Relaxed structures from a DFT study of one impact of a neutral 50 eV Ar atom on Si(111), with one H on each top Si atom; incident along the normal, aimed at a point 0.1 Å from the highest Si atom, on a line that passes 0.10 Å from H 1.5 Å above the top and 0.10 Å from Si at the top

They can include metastable forms, forms that only their symmetry keeps from distorting, and reference structures, such as a clean host or a free molecule. Many lattices were held, and may come from another functional. Learned potentials proposed many of the starting structures, and made any amorphous part.

A slab after an impact (17 H and 72 Si atoms, net moment 1 μB), relaxed in r2SCAN with the first 27 atoms held:
89
Lattice="5.7655 9.9861 0 -11.531 0 0 0 0 27.2" pbc="T T F"
H -9.609 1.11 2
H -5.766 1.11 2
H -1.922 1.11 2
H -7.687 4.438 2
H -3.844 4.438 2
H 0 4.438 2
H -5.766 7.767 2
H -1.922 7.767 2
H 1.922 7.767 2
Si -9.609 1.11 3.496
Si -5.766 1.11 3.496
Si -1.922 1.11 3.496
Si -7.687 4.438 3.496
Si -3.844 4.438 3.496
Si 0 4.438 3.496
Si -5.766 7.767 3.496
Si -1.922 7.767 3.496
Si 1.922 7.767 3.496
Si -7.687 0 4.28
Si -3.844 0 4.28
Si 0 0 4.28
Si -5.766 3.329 4.28
Si -1.922 3.329 4.28
Si 1.922 3.329 4.28
Si -3.844 6.657 4.28
Si 0 6.657 4.28
Si 3.844 6.657 4.28
Si -8.042 4.657 5.908
Si -3.879 0.015 6.635
Si -1.975 3.341 6.628
Si -5.799 3.351 6.646
Si -3.84 6.684 6.635
Si -0.031 6.668 6.623
Si -1.921 9.943 6.63
Si -5.756 9.979 6.637
Si 1.82 3.178 6.714
Si 3.894 6.832 6.713
Si -7.685 2.146 7.445
Si -3.877 2.208 7.446
Si -1.94 5.544 7.444
Si -0.003 8.859 7.45
Si -0.138 2.155 7.484
Si -5.747 5.586 7.471
Si 1.864 5.577 7.471
Si -3.847 8.887 7.483
Si 3.828 9.024 7.509
Si -7.673 2.197 9.783
Si -3.855 2.2 9.796
Si -0.036 2.204 9.819
Si -1.926 5.54 9.799
Si 1.92 5.477 9.839
Si -5.776 5.552 9.828
Si -0.009 8.843 9.801
Si -3.851 8.91 9.86
Si 3.829 8.87 9.856
Si -5.761 1.072 10.589
Si -1.952 1.099 10.636
Si -9.613 1.173 10.622
Si -7.667 4.382 10.617
Si -3.847 4.425 10.563
Si -0.038 4.399 10.632
Si 1.908 7.712 10.583
Si -5.766 7.768 10.627
Si -1.938 7.754 10.612
Si -5.734 1.062 12.944
Si -7.797 4.098 12.949
Si -3.847 4.447 12.904
Si 1.907 7.633 12.936
Si -1.963 1.089 12.989
Si -9.583 1.601 12.955
Si 0.108 4.15 12.969
Si -5.791 7.782 12.986
Si -1.924 7.781 12.97
Si -5.728 3.298 13.646
Si -7.767 0.124 13.652
Si 0.084 0.156 13.674
Si -1.955 3.332 13.667
Si -7.735 6.442 13.664
Si -0.002 6.469 13.657
Si -3.854 6.659 13.683
Si 1.919 9.862 13.692
H -7.729 0.091 15.149
H -5.711 3.307 15.141
H -11.464 0.111 15.17
H -1.99 3.356 15.162
H -7.752 6.483 15.16
H 0.021 6.533 15.152
H -3.85 6.613 15.178
H 1.893 9.855 15.187
